Calculated properties

We ran DFT-HSE06 on the S_Si-Te_Si associate in diamond cubic silicon (charge +1, spin 1/2, about Cs symmetry, nucleus: Si with 4 Si at 2.35 to 2.36 Å, 3.85 Å from the atom with the most spin, mean of 2 alike) (remark: probably depends on the cell's size; sensitive to the k-mesh; the isotropic part lacks core polarization) and found that its ²⁹Si principal hyperfine coupling constant (smallest in magnitude) is -18.6 MHz, its intermediate-magnitude principal value of the ²⁹Si hyperfine tensor is -18.8 MHz and its ²⁹Si principal hyperfine coupling constant of largest magnitude is -20.6 MHz. We ran DFT-HSE06 on Mg_Si in zinc blende silicon carbide (3C polytype, charge 0, spin 1, about C3v symmetry, nucleus: Si with 4 C at 1.86 to 1.89 Å, 1.86 Å from the atom with the most spin, mean of 6 alike) (remark: the isotropic part lacks core polarization) and found that its ²⁹Si principal hyperfine coupling constant (smallest in magnitude) is 9.85 MHz, its intermediate-magnitude principal value of the ²⁹Si hyperfine tensor is 11.3 MHz and its ²⁹Si principal hyperfine coupling constant of largest magnitude is 11.9 MHz.